Computed values

Q: What does r2SCAN+rVV10 give for RbKNbCl$_6$ [P-31c]?
A: The mean atoms-in-molecules (AIM) basin volume for Rb is 28.6 Å³, the mean atoms-in-molecules (AIM) basin volume for K is 21.9 Å³, the mean atoms-in-molecules (AIM) basin volume for Nb is 12.1 Å³ and the mean atoms-in-molecules (AIM) basin volume for Cl is 34.5 Å³.

Task: estimate the r2SCAN result for Y$_3$RuIn$_5$ [P-62m].
Answer: mean atoms-in-molecules (AIM) basin volume for Y 17.7 Å³, mean atoms-in-molecules (AIM) basin volume for Ru 24.8 Å³ and mean atoms-in-molecules (AIM) basin volume for In 27.8 Å³

Q: What does r2SCAN give for CuInHfS$_4$ [Imma]?
A: The mean atoms-in-molecules (AIM) basin volume for Cu is 14.6 Å³, the mean atoms-in-molecules (AIM) basin volume for In is 14.8 Å³, the mean atoms-in-molecules (AIM) basin volume for Hf is 12.3 Å³ and the mean atoms-in-molecules (AIM) basin volume for S is 25.6 Å³.

Task: estimate the r2SCAN result for Be3N2 [P63/mmc].
Answer: mean atoms-in-molecules (AIM) basin volume for Be 1.4 Å³ and mean atoms-in-molecules (AIM) basin volume for N 14.8 Å³

Q: What does r2SCAN give for Ca$_2$Pt$_2$Ga [C2/c]?
A: The mean atoms-in-molecules (AIM) basin volume for Ca is 13.9 Å³, the mean atoms-in-molecules (AIM) basin volume for Pt is 28.6 Å³ and the mean atoms-in-molecules (AIM) basin volume for Ga is 20.5 Å³.

Q: What does r2SCAN give for Ca2IrO4 [I41/acd]?
A: The mean atoms-in-molecules (AIM) basin volume for Ca is 12.0 Å³, the mean atoms-in-molecules (AIM) basin volume for Ir is 11.7 Å³ and the mean atoms-in-molecules (AIM) basin volume for O is 13.1 Å³.

Task: estimate the r2SCAN result for PuTcB$_4$ [Pbam].
Answer: mean atoms-in-molecules (AIM) basin volume for Pu 16.6 Å³, mean atoms-in-molecules (AIM) basin volume for Tc 13.2 Å³ and mean atoms-in-molecules (AIM) basin volume for B 8.2 Å³

Q: What does r2SCAN+rVV10 give for Rb$_2$NbI$_5$Br [I4mm]?
A: The mean atoms-in-molecules (AIM) basin volume for Rb is 30.8 Å³, the mean atoms-in-molecules (AIM) basin volume for Nb is 14.8 Å³, the mean atoms-in-molecules (AIM) basin volume for I is 48.0 Å³ and the mean atoms-in-molecules (AIM) basin volume for Br is 38.7 Å³.

Q: What does r2SCAN+rVV10 give for Pd$_2$IrSe$_6$ [C2/m]?
A: The mean atoms-in-molecules (AIM) basin volume for Pd is 15.7 Å³, the mean atoms-in-molecules (AIM) basin volume for Ir is 17.3 Å³ and the mean atoms-in-molecules (AIM) basin volume for Se is 21.8 Å³.

Q: What does r2SCAN give for TiTaNiAu [P4mm]?
A: The mean atoms-in-molecules (AIM) basin volume for Ti is 10.3 Å³, the mean atoms-in-molecules (AIM) basin volume for Ta is 17.4 Å³, the mean atoms-in-molecules (AIM) basin volume for Ni is 13.3 Å³ and the mean atoms-in-molecules (AIM) basin volume for Au is 20.7 Å³.

Q: What does r2SCAN+rVV10 give for Tl2Hg2PtBr8 [C2/m]?
A: The mean atoms-in-molecules (AIM) basin volume for Tl is 30.6 Å³, the mean atoms-in-molecules (AIM) basin volume for Hg is 23.8 Å³, the mean atoms-in-molecules (AIM) basin volume for Pt is 21.9 Å³ and the mean atoms-in-molecules (AIM) basin volume for Br is 32.5 Å³.

Task: estimate the r2SCAN result for Nd(HF)(BF4)2F [P21/m].
Answer: mean atoms-in-molecules (AIM) basin volume for Nd 15.3 Å³, mean atoms-in-molecules (AIM) basin volume for B 1.0 Å³, mean atoms-in-molecules (AIM) basin volume for H 0.9 Å³ and mean atoms-in-molecules (AIM) basin volume for F 14.9 Å³

Q: What does r2SCAN give for Ba3Mg4Si4 [Immm]?
A: The mean atoms-in-molecules (AIM) basin volume for Ba is 27.6 Å³, the mean atoms-in-molecules (AIM) basin volume for Mg is 8.6 Å³ and the mean atoms-in-molecules (AIM) basin volume for Si is 42.2 Å³.

Task: estimate the r2SCAN+rVV10 result for MnC₁₀O₂N₈H₈ [No. 2].
Answer: mean atoms-in-molecules (AIM) basin volume for Mn 9.6 Å³, mean atoms-in-molecules (AIM) basin volume for C 8.7 Å³, mean atoms-in-molecules (AIM) basin volume for O 15.2 Å³, mean atoms-in-molecules (AIM) basin volume for N 16.1 Å³ and mean atoms-in-molecules (AIM) basin volume for H 6.1 Å³

Q: What does r2SCAN give for Sr2Pt2Ga [C2/c]?
A: The mean atoms-in-molecules (AIM) basin volume for Sr is 19.1 Å³, the mean atoms-in-molecules (AIM) basin volume for Pt is 28.8 Å³ and the mean atoms-in-molecules (AIM) basin volume for Ga is 21.6 Å³.

Q: What does r2SCAN give for MgRhAl$_5$ [P4/mmm]?
A: The mean atoms-in-molecules (AIM) basin volume for Mg is 5.7 Å³, the mean atoms-in-molecules (AIM) basin volume for Rh is 36.5 Å³ and the mean atoms-in-molecules (AIM) basin volume for Al is 15.1 Å³.

Q: What does r2SCAN+rVV10 give for Rb$_3$NaAg$_2$Sb$_2$ [Pm]?
A: The mean atoms-in-molecules (AIM) basin volume for Rb is 30.2 Å³, the mean atoms-in-molecules (AIM) basin volume for Na is 13.3 Å³, the mean atoms-in-molecules (AIM) basin volume for Ag is 32.5 Å³ and the mean atoms-in-molecules (AIM) basin volume for Sb is 53.1 Å³.

Task: estimate the r2SCAN result for SrAg$_4$In$_6$ [P-6m2].
Answer: mean atoms-in-molecules (AIM) basin volume for Sr 22.0 Å³, mean atoms-in-molecules (AIM) basin volume for Ag 22.7 Å³ and mean atoms-in-molecules (AIM) basin volume for In 24.2 Å³

Task: estimate the r2SCAN result for Ba$_2$Pt$_5$Ga$_4$ [Fmmm].
Answer: mean atoms-in-molecules (AIM) basin volume for Ba 24.7 Å³, mean atoms-in-molecules (AIM) basin volume for Pt 23.6 Å³ and mean atoms-in-molecules (AIM) basin volume for Ga 14.9 Å³

Q: What does r2SCAN give for La$_3$Pd$_2$Sn$_2$ [Pbcm]?
A: The mean atoms-in-molecules (AIM) basin volume for La is 24.9 Å³, the mean atoms-in-molecules (AIM) basin volume for Pd is 24.3 Å³ and the mean atoms-in-molecules (AIM) basin volume for Sn is 31.4 Å³.

Task: estimate the r2SCAN result for Ba₂RhHfO₆ [Fm-3m, No. 225].
Answer: mean atoms-in-molecules (AIM) basin volume for Ba 21.1 Å³, mean atoms-in-molecules (AIM) basin volume for Rh 10.7 Å³, mean atoms-in-molecules (AIM) basin volume for Hf 9.7 Å³ and mean atoms-in-molecules (AIM) basin volume for O 12.2 Å³

Q: What does r2SCAN give for TiNi$_5$Al$_4$ [P4/mmm]?
A: The mean atoms-in-molecules (AIM) basin volume for Ti is 10.3 Å³, the mean atoms-in-molecules (AIM) basin volume for Ni is 17.4 Å³ and the mean atoms-in-molecules (AIM) basin volume for Al is 5.8 Å³.

Q: What does r2SCAN+rVV10 give for CeOI2 [R3m]?
A: The mean atoms-in-molecules (AIM) basin volume for Ce is 17.5 Å³, the mean atoms-in-molecules (AIM) basin volume for O is 12.2 Å³ and the mean atoms-in-molecules (AIM) basin volume for I is 39.7 Å³.

Task: estimate the r2SCAN result for La$_7$Rh$_3$ [P6$_3$mc].
Answer: mean atoms-in-molecules (AIM) basin volume for La 29.0 Å³ and mean atoms-in-molecules (AIM) basin volume for Rh 30.3 Å³